| formula | symmetry | system | theory | remark | result |
|---|---|---|---|---|---|
| the gas-phase dissociative electron attachment e⁻ + iPrNH2 → CH3CHNH2⁻ + CH3 | - | parent molecule: isopropylamine | B2GP-PLYP-D3(BJ)//ωB97X-D3(BJ) | not checked against measurements | minimum energy thermochemically required for the reaction at 0 K 3.93 eV |
| amorphous SiO$_{2}$ with a surface Si-CH$_{3}$ density of 4.1 nm⁻² | - | surface C atom (bonded to 3 H, and to F of the adsorbate; 1.4 Å below the adsorbate-free surface's top heavy atom) beside reacted XeF2 (split into Xe (with no bond to the surface), CH3F (with CH3 from the slab, with no bond to the surface) and F (on Si)), at a coverage of 0.69/nm² | PBEsol ΔSCF on r2SCAN+rVV10 geometries | its lab check passed, but had no case like this; one small patch, and a learned potential made the glass; other products may be lower | C 1s core-level binding energy (CLBE, from the surface's pre-adsorption vacuum level, aligned to one measured peak) 291.76 eV |
| SiC | No. 186 | prismatic stacking fault (PSF) on the (11$\bar{2}$0) plane, one half-crystal displaced by 1/2[1$\bar{1}$01] relative to the other | HSE06 on r2SCAN geometries | not checked against measurements | fault energy per unit area 1405 mJ/m² |
| CHOH on O/Ru(0001) at an O precoverage of 3.9 atoms/nm² | - | cell cross-section 1.02 nm^2 | optB88-vdW//rev-vdW-DF2 | the same calculation in rev-vdW-DF2 missed its lab check on clean surfaces; an adsorbed state may be short-lived | ΔΔE_ads vs. clean surface (positive = weaker binding) -0.02 eV |
| CH$_{3}$C(C)CH on Ni(111) | - | - | r2SCAN+rVV10//rev-vdW-DF2 | the same calculation in rev-vdW-DF2 missed its lab check | energy of formation from CH$_{4}$(g) and H$_{2}$(g) 4.49 eV |
| MgPt5As | P4/mmm | r2SCAN structure | HSE06 hybrid DFT | - | Sharvin conductance per unit area through the (001) plane 0.372 ×10¹⁵ S/m²; Sharvin conductance per unit area through the (100) plane 0.437 ×10¹⁵ S/m²; Sharvin conductance per unit area through the (110) plane 0.451 ×10¹⁵ S/m²; Sharvin conductance per unit area through the (101) plane 0.435 ×10¹⁵ S/m²; Sharvin conductance per unit area through the (111) plane 0.449 ×10¹⁵ S/m² |
| O-vacancy defect near the interface of an amorphous HfO$_{2}$ film on amorphous In$_{3}$GaZn$_{2}$O$_{8}$ | - | 1.2 Å into the amorphous HfO2 from interface 2, total charge 0, reaction: the O vacancy + H2 → 2 H on its cations | r2SCAN+rVV10 | one path at one site in one model; an end point may not be fully relaxed; may include a change elsewhere in the stack; not checked against measurements | energy of the reaction-path end point relative to the neutral site and H$_{2}$ at infinite separation -0.37 eV |
| adsorbate-free Mo(110) against model SiOCH (methylated a-SiO$_{2}$, 2.8 Si-bound CH$_{3}$ and 1.4 OH per square nanometre) | - | initial uptake of bis(ethylcyclopentadienyl)ruthenium after the inhibitor butanal (100 Pa; a layer with a one-molecule gap in each cell wherever it stays), precursor pressure of 10 Pa | transition-state theory on r2SCAN+rVV10 (no better than guessing on published processes) | this method missed its lab check on sticking probabilities; first steps on ideal surfaces, not a film's selectivity; one patch of a glass that a learned potential made; the limits are for a further step that takes 1 s or no time; the slab may have a lower form; this approach missed its lab check on selectivity; uptake on Mo(110) may be too high; uptake on SiOCH may be too high | lower estimate of log10 of the relative uptake rate, Mo(110) vs. SiOCH, at T = 150 °C 1.5; maximum log10 ratio of uptake rates, Mo(110) over SiOCH, at 150 °C (upper bound) 5.5 |
| gas-phase reaction ScCl → Sc + Cl | - | - | PBE0-D3(BJ) | not checked against measurements; a ground state's spin is unsure | reaction enthalpy for bond cleavage at 298 K 451.8 kJ/mol; reaction entropy at 298 K and 1 bar 105 J/(mol K) |
| AlCl3 on 1 ML H-capped Si(111) (one H atop each top Si) | - | intact molecule, surface coverage 0.87 nm^-2 | r2SCAN+rVV10 | - | surface deformation energy 0.07 eV; energy cost of distorting the adsorbate from its free geometry to its adsorbed geometry 0.15 eV; ΔE$_{int}$ of the deformed adsorbate and slab -0.84 eV; nonlocal correlation contribution to the adsorption energy (dispersion) -0.26 eV; ΔZPE of adsorption 0.02 eV; highest adsorbate harmonic frequency 581 cm⁻¹ |
| zincite (ZnO) | - | Li–S defect pair ($\mathrm{Li_{i}}$–$\mathrm{S_{O}}$), charge +1, atom: S with 4 Zn at 2.25 to 2.27 Å and 1 Li at 2.57 Å, part of the defect | HSE06 ΔSCF on r2SCAN geometries | such values missed their lab check, which had only other elements | S 2p core-level binding energy shift relative to substitutional S on the O site in charge state 0 0.57 eV |
| B_i at the tetragonal MoSi$_{2}$(110)/Ta-terminated WC-type TaN(0001) coincidence-lattice interface | - | 0.71 nm² of interface per solute atom, surface cell ratio 4:9, relative rotation 0.1°, residual TaN strain 2.8% / 2.5% | RPBE | the same calculation in r2SCAN missed its lab check; an idealized interface, with no sites tried inside the TaN; the conductor would break within itself first | Rice-Wang change in cleavage work per impurity atom (negative when embrittling), impurity left on the TaN side of the cleaved interface -0.54 eV |
| bare Mo(110) versus hydroxylated monoclinic HfO2(-111), with 2.3 terminal OH and 2.3 bridging OH per nm² | - | initial uptake of MoO2Cl2 with no inhibitor, precursor pressure of 10 Pa | transition-state theory on rev-vdW-DF2//r2SCAN+rVV10 (no better than guessing on published processes) | this method missed its lab check on sticking probabilities; first steps on ideal surfaces, not a film's selectivity; this approach missed its lab check on selectivity; uptake on Mo(110) may be too high | log10 of the uptake rate on Mo(110) over that on crystalline HfO2 (250 °C) 0.0; log10 of the uptake rate on Mo(110) over that on crystalline HfO2 (400 °C) 0.0; log10 of the uptake rate on Mo(110) over that on crystalline HfO2 (550 °C) 0.0 |
| gas-phase reaction AsHMe2 → AsMe2 + H | - | - | r2SCAN-D4//PBE0-D3(BJ) | - | reaction enthalpy for bond cleavage at 298 K 294.1 kJ/mol |
| the second intermediate in the aqueous cleavage of the Sn-O bond of Sn(OH)3-OSn(OH)3 (a cluster model of SnO2) by HF | - | no further explicit waters, etchant at 1 mol/L, a path on which the metal first binds the new group; at this point: with the bond whole and a new group other than water on the metal | B3LYP-D4/C-PCM | - | Sn–O(leaving group) distance 2.199 angstrom; interatomic distance between Sn and F in the new bond 2.006 angstrom; angle of the new bond relative to the bond to the leaving group 179 ° |
| dissociation of adsorbed BHI$_{2}$ into adsorbed BHI and I on Mo(321) | - | - | r2SCAN+rVV10//rev-vdW-DF2 | not checked against measurements | reaction energy at infinite separation of the adsorbed species -3.48 eV |
| a free-standing (111) film of 5 cation layers cut from monoclinic (P21/c) Hf0.5Zr0.5O2 | - | Hf and Zr in alternate planes, with 4 HF taken up on each face per 49 Å² cell | r2SCAN on r2SCAN+rVV10 geometries | not checked against measurements | specific surface energy (mean of both faces, relative to the crystal and free HF at 0 K) -0.9 J/m2; excess energy over the bulk monoclinic (P21/c) polymorph and free HF molecules at 0 K -278.6 meV per cation; reaction energy per HF taken up by the bare film (negative if exothermic) -1.775 eV |
| bare anatase TiO2(101) | - | ordered monolayer of the thiol C11H24S (R-SH → RS* + H*, R = undecyl, H* on a surface anion), 3.45 molecules per nm², 2 per cell | rev-vdW-DF2 | this kind of calculation missed its lab check; protons moved, so the layer isn't quite the equation's product | d$_{SAM}$ (top uncoated-surface atom to top adsorbate atom, excl. H) 10.3 angstrom |
| the reaction SiCl3CH3* → CH3* + SiCl3* on Ni/Si-terminated NiSi(111) | - | - | rev-vdW-DF2 | not checked against measurements | reaction energy at infinite separation of the adsorbed species -1.17 eV |
| RhCl(CO)$_{2}$···Si$_{2}$Cl$_{6}$ precursor complex on the gas-phase silylation pathway to Rh(SiCl$_{3}$)(CO)$_{2}$ + SiCl$_{4}$ | - | spin singlet | PW6B95-D3(BJ)//ωB97X-D3(BJ) | not checked against measurements | relative enthalpy at 298 K (vs. separated reactants) -69.0 kJ/mol |
| wurtzite-type AlN with beryllium substituted on 25% and tin on 25% of the cation sites | - | zero pressure, one Al$_{24}$Be$_{12}$Sn$_{12}$N$_{48}$ SQS | r2SCAN+rVV10 | not checked against measurements | lattice parameter a 3.144 angstrom; cell parameter c 5.029 angstrom |
| the aqueous half-reaction [Sn(OH)4(H2O)2] + 2 H⁺ + 2 e⁻ ⇌ [Sn(OH)2(H2O)] + 3 H2O | - | - | ωB97M-V/SMD//B3LYP-D4 with no outer waters | this method missed its lab check; the method's mean absolute error on like measurements is 0.49 V | standard potential E° vs. SHE 0.31 V |
| NiSi$_{2}$ | No. 225 | free-standing (110) nanofilm (thickness 3.05 nm), 16-monolayer film, J ∥ [001], 300 K | PBEsol on rescaled r2SCAN geometries | not checked against measurements | ballistic-limit G/W 19.7 G₀/nm; conductance per unit cross-section in the ballistic limit 0.499 ×10¹⁵ S/m²; ratio of ballistic conductance per cross-sectional area to that of the bulk 0.904; conductivity relative to bulk at the same constant relaxation time 0.761 |
| N dangling bond (backed by two Si) near the interface of Si$_{3}$N$_{4}$ on Si(001) | - | depth in a-Si$_{3}$N$_{4}$ = 0.6 Å, relative to interface 2 | HISS | one site in one model; shallow levels aren't counted | thermodynamically stable charge state across the entire band gap of Si -1 e |
| third intermediate in the aqueous cleavage of the Si-N bond of Si(NH2)2F-NHSiH3 (a cluster model of silicon nitride) by F⁻ | - | 4 further explicit waters, etchant at 1 mol/L, associative path; at this point: adduct | ωB97M-V/SMD//B3LYP-D4 | - | Wiberg bond index of the Si–N bond to the leaving group 0.59; IAO partial charge of the central Si 1.80 e; IAO partial charge of the leaving nitrogen atom -1.16 e; Si–O Wiberg index for the newly created bond 0.56 |
| gas-phase dissociative ionization e⁻ + RhCp(CO) → Rh(CO)⁺ + Cp + 2 e⁻ | - | - | r2SCAN-D4//ωB97X-D3(BJ) | not checked against measurements; a ground state's spin is unsure | minimum energy thermochemically required for the reaction at 0 K 10.97 eV |
| β-Si$_{3}$N$_{4}$ | - | O interstitial ($\mathrm{O_{i}}$), charge +1, spin 1/2, about C1 symmetry, nucleus: Si with 1 O at 1.66 Å and 3 N at 1.68 to 1.70 Å, 2.73 Å from the atom with the most spin | PBEsol on HSE06 geometries | the isotropic part lacks core polarization | Fermi-contact hyperfine coupling a for silicon-29 -38.3 MHz; A$_{dip}$(²⁹Si) (A∥ = A$_{iso}$ + 2A_dip) -3.85 MHz |
| gaseous AsBr3 | - | name: arsenic tribromide | binary-encounter-Bethe (BEB) theory on Hartree-Fock orbitals with an ωB97M-V threshold | not checked against measurements | k$_{iz}$ (Maxwellian, T$_{e}$ = 2 eV) 4.2e-16 m³/s; k$_{iz}$ (Maxwellian, T$_{e}$ = 3 eV) 3.7e-15 m³/s; k$_{iz}$ (Maxwellian, T$_{e}$ = 5 eV) 2.4e-14 m³/s; k$_{iz}$ (Maxwellian, T$_{e}$ = 10 eV) 1.2e-13 m³/s |
| bare C54-TiSi2(001) | - | reaction Si(nPr)(OMe)3 → C6H15O3Si* + H* (by C-H scission; Si(nPr)(OMe)3 = trimethoxy(propyl)silane), 1.57 nm² cell, gas at 10 Pa | transition-state theory on rev-vdW-DF2//r2SCAN+rVV10 | this method missed its lab check on sticking probabilities; a lower, reacted state exists; includes a rearrangement of the surface; the slab has a lower form; with estimated vibrations | Arrhenius activation energy at 250 °C, relative to the adsorbed state 0.94 eV; log10[k(250 °C)/s⁻¹] for the adsorbed precursor state reacting 2.8 |
| an O vacancy with added S near the interface of amorphous Al2O3 on amorphous InGaZn4O7 | - | 0.1 Å into the amorphous Al2O3 from interface 1 | HSE06 hybrid DFT | one site in one model; the defect moves or rebonds away from this site; its depth differs with its charge; this method missed its lab check | Fermi contact coupling of 33S at the atom carrying the most spin, charge state +3 11.4 MHz |
| fully strained (unrelaxed in-plane) epitaxial V layer on Mo(110) | - | - | RPBE | the same calculation in r2SCAN+rVV10 missed its lab check on wetting | formation energy per atom of monolayer 1 relative to the unstrained bulk metal (negative = wetting) -0.18 eV; ΔE per atom for adding monolayer 2 from unstrained bulk metal -0.09 eV; ΔE per atom for adding monolayer 3 from unstrained bulk metal -0.03 eV; change in surface energy on adding the first monolayer, relative to the bulk metal -0.40 J/m2; adsorption energy per atom of the first monolayer, free-atom reference (positive = exothermic) 5.01 eV; overlayer-to-subsurface energy difference per atom, E$_{sub}$ − E$_{surf}$, for the first ML capped by one substrate layer -0.16 eV |
| reaction dmap* + H2O* → Hdmap* + OH* on Cu(111) | - | Hdmap: 1-dimethylamino-2-propanol, dmap: 1-dimethylamino-2-propoxide | harmonic transition-state theory on optB88-vdW//rev-vdW-DF2 | the same calculation in rev-vdW-DF2 missed its lab check on barriers | log10 of the forward rate constant in s⁻¹ at 200 °C, per site at unit coverages 9.4; log10 of the forward rate constant in s⁻¹ at 300 °C, per site at unit coverages 9.7; log10 of the forward rate constant in s⁻¹ at 400 °C, per site at unit coverages 9.8; log10 of the reverse reaction rate per site in s⁻¹ at unit coverages and 300 °C 12.7 |